Computed values

1. C10H10O4Te2 [P-1], at 1 GPa: r2SCAN+D4+SOC hole mass (harmonic mean over directions) 1.096 m_e
2. C₃₀H₁₈ [P2₁/c]: DFT-LDA hole mass (harmonic mean over directions) 1.501 m_e
3. Pb3O4 [Pbam], +0.5% uniaxial strain along [100]: r2SCAN+rVV10 hole mass (harmonic mean over directions) 0.460 m_e, energy relative to the unstrained cell 0.090 meV/atom, uniaxial stress, positive in tension 0.328 GPa
4. tin disulfide [Fd-3m], at 1 GPa: PBEsol+D3(BJ) hole mass (harmonic mean over directions) 0.679 m_e
5. Sn₆H₁₄O₅ [C2], at 3 GPa: HLE16 hole mass (harmonic mean over directions) 1.725 m_e
6. B8 magnesium telluride, -0.5% uniaxial strain along [1-100]: r2SCAN meta-GGA hole mass (harmonic mean over directions) 0.352 m_e, energy relative to the unstrained cell 0.142 meV/atom, uniaxial stress, positive in tension -0.341 GPa
7. C₁₆H₆Cl₂N₄ [P2₁/c]: mBEEF (remark: doubtful) hole mass (harmonic mean over directions) 3.541 m_e
8. ZnGaAlSe₄ [I-4]: optB86b-vdW hole mass (harmonic mean over directions) 0.361 m_e
9. H2GaCl5 [P1]: DFT-LDA (remark: doubtful) hole mass (harmonic mean over directions) 5.186 m_e
10. Na₃InCl₆ [R3]: r2SCAN meta-GGA (remark: doubtful) hole mass (harmonic mean over directions) 3.987 m_e
11. LiLuO₂ [I4₁/amd], -0.75% biaxial strain in the (110) plane: DFT (PBEsol) hole mass (harmonic mean over directions) 0.883 m_e, energy relative to the unstrained cell 1.026 meV/atom, mean in-plane stress, positive in tension -1.595 GPa
12. ordered Ag₂In₀.₅Ga₀.₅BS₄ [C2]: DFT (PBEsol) hole mass (harmonic mean over directions) 0.872 m_e
13. tungsten ditelluride [P-6m2], -0.5% biaxial strain in the (0001) plane: r2SCAN meta-GGA (remark: doubtful) hole mass (harmonic mean over directions) 0.599 m_e
14. Ca2Au2STeF2 [P4mm]: r2SCAN+rVV10 hole mass (harmonic mean over directions) 0.736 m_e
15. Mg2LaZnP3 [P63/mmc]: DFT (PBEsol) hole mass (harmonic mean over directions) 0.252 m_e
16. Ge₂Bi₂S₅ [P-3m1]: optPBE-vdW hole mass (harmonic mean over directions) 0.434 m_e, median energy of the optical transitions 2.728 eV
17. C₄H₆Cl₁₀Sn₄ [P-1]: rVV10 (remark: doubtful) hole mass (harmonic mean over directions) 4.132 m_e
18. PbBi₂Te₂Se₂ [P2/m], +1.5% uniaxial strain along [100]: r2SCAN+rVV10 hole mass (harmonic mean over directions) 0.219 m_e, energy relative to the unstrained cell 1.109 meV/atom, uniaxial stress, positive in tension 0.767 GPa
19. Ge6H22N2O6P2 [P21/c]: rVV10 (remark: doubtful) hole mass (harmonic mean over directions) 5.476 m_e
20. MgCdHg4S6 [Cm]: r2SCAN meta-GGA hole mass (harmonic mean over directions) 0.276 m_e
21. KBrI₆ [C2/m]: DFT-LDA hole mass (harmonic mean over directions) 1.577 m_e
22. BeAg₂SiTe₃S [P1]: TASK hole mass (harmonic mean over directions) 0.298 m_e
23. MgIn₂HfO₆ [R-3], -0.5% uniaxial strain along [1-100]: optB88-vdW (remark: doubtful) hole mass (harmonic mean over directions) 1.642 m_e
24. V₂OH₂F₂ [C2/c]: r2SCAN+rVV10 (remark: doubtful) hole mass (harmonic mean over directions) 3.718 m_e
25. C₂H₁₂Ga₂N₂ [P2₁/c], at 0.5 GPa: rVV10 (remark: doubtful) hole mass (harmonic mean over directions) 1.913 m_e
26. BaSr3SeTe3 [Amm2], +2% biaxial strain in the (010) plane, other dimensions held: DFT-LDA hole mass (harmonic mean over directions) 0.380 m_e
27. SrHfO3 [Cmcm], +2% uniaxial strain along [100]: r2SCAN meta-GGA hole mass (harmonic mean over directions) 2.419 m_e, energy relative to the unstrained cell 1.900 meV/atom, uniaxial stress, positive in tension 1.590 GPa
28. K₂GeBr₆ [I4/m]: DFT (PBEsol) (remark: doubtful) hole mass (harmonic mean over directions) 1.316 m_e
29. C₅H₃Br₂N [Fmm2]: DFT-LDA hole mass (harmonic mean over directions) 1.047 m_e
30. AuS₂Cl [C222₁]: r2SCAN+D3(BJ) (remark: doubtful: two programs disagree under rev-vdW-DF2) hole mass (harmonic mean over directions) 0.777 m_e
31. BaSrLaTaO6 [Cm]: mBJ (remark: doubtful) hole mass (harmonic mean over directions) 3.810 m_e
32. Mg₃Pb₃Se₅Te [P3m1]: r2SCAN meta-GGA hole mass (harmonic mean over directions) 0.975 m_e